First-principles data

Crystal & Space group & Functional & Result \\
\hline
Mn4Al3 & C2/m & DFT-r2SCAN & average partial charge on manganese by Bader partitioning -0.23 e; average partial charge on aluminum by Bader partitioning 0.31 e \\
C$_7$H$_{11}$ClN$_2$O$_2$S & P-1 & r2SCAN+rVV10 & average partial charge on carbon by Bader partitioning 0.58 e; average partial charge on hydrogen by Bader partitioning 0.13 e; average partial charge on oxygen by Bader partitioning -1.16 e; average partial charge on nitrogen by Bader partitioning -1.33 e; average partial charge on sulfur by Bader partitioning 0.26 e; average partial charge on chlorine by Bader partitioning -0.76 e \\
GaPt$_2$SrSi & P4/nmm & DFT-r2SCAN & average partial charge on strontium by Bader partitioning 1.42 e; average partial charge on platinum by Bader partitioning -1.37 e; average partial charge on gallium by Bader partitioning 0.43 e; average partial charge on silicon by Bader partitioning 0.89 e \\
Co$_2$TeO$_3$ & C2/c & r2SCAN+U & average partial charge on cobalt by Bader partitioning 1.30 e; average partial charge on tellurium by Bader partitioning 1.14 e; average partial charge on oxygen by Bader partitioning -1.25 e \\
Co$_4$Zr$_2$HfAs$_4$ & Pm & DFT-r2SCAN & average partial charge on hafnium by Bader partitioning 1.64 e; average partial charge on zirconium by Bader partitioning 1.57 e; average partial charge on cobalt by Bader partitioning -0.16 e; average partial charge on arsenic by Bader partitioning -1.04 e \\
MnCd$_2$CsBr$_8$ & P-1 & r2SCAN+U+rVV10 & average partial charge on cesium by Bader partitioning 0.87 e; average partial charge on cadmium by Bader partitioning 1.06 e; average partial charge on manganese by Bader partitioning 1.42 e; average partial charge on bromine by Bader partitioning -0.55 e \\
SnHfCl$_6$ & P-31c & r2SCAN+rVV10 & average partial charge on hafnium by Bader partitioning 2.48 e; average partial charge on tin by Bader partitioning 1.38 e; average partial charge on chlorine by Bader partitioning -0.64 e \\
Ga$_2$PtSr & Cmcm & DFT-r2SCAN & average partial charge on strontium by Bader partitioning 1.41 e; average partial charge on platinum by Bader partitioning -1.46 e; average partial charge on gallium by Bader partitioning 0.03 e \\